Computed values

crystal	case	method	remark	¹⁷O quadrupolar coupling constant C_Q [MHz]	quadrupolar asymmetry
amorphous InGaZnO4 (cooled at 3 K/ps)	O atom (bonded to 2 In and 2 Zn; 3.72 Å from the defect) at interstitial H (charge -1; as H on metal; nearest metals Ga at 1.7 Å, Zn at 1.8 Å, Ga at 2.5 Å, In at 2.9 Å and In at 3.2 Å)	r2SCAN	such values missed their lab check; a learned potential made the glass; usually not the lowest form at this charge	-2.87	0.27